First-principles data

## CaBe2Ge2-type YIr2Si2
r2SCAN results
density: 10.61 g/cm³
energy above competing phases: 29 meV/atom
cohesive energy: 6.68 eV/atom
states at Fermi level: 0.42 per eV per atom

## monoclinic strontium metaborate (C2, no. 5), temperature: 300
Boltzmann equation in PET-MAD, on a structure that the potential relaxed and DFT didn't results
mean lattice thermal conductivity at 300 K by the Boltzmann equation in a learned potential: 5.00 W/(m K)
mean lattice thermal conductivity with one isotope of each element at 300 K by the Boltzmann equation in a learned potential: 5.12 W/(m K)
mean width of the phonons, as a share of their frequency, at 300 K by the Boltzmann equation in a learned potential: 5.6 %
share of the lattice thermal conductivity that is tunnelling between modes at 300 K by the Boltzmann equation in a learned potential: 5 %
share of the heat-carrying phonons' scattering that is by four-phonon collisions at 300 K by the Boltzmann equation in a learned potential: 21 %
free path beyond which half of the heat is carried at 300 K by the Boltzmann equation in a learned potential: 7.0 nm

## tetragonal CuMgAsSe4 (I-4, no. 82)
r²SCAN+rVV10 results
energy of formation: -0.44 eV per atom

## orthorhombic beryllium monoxide (Pbam, no. 55), temperature: 300, bands: hse06, carriers: holes, doping: 19
perturbation theory (r²SCAN) results
electronic permittivity, as AMSET was given it: 2.9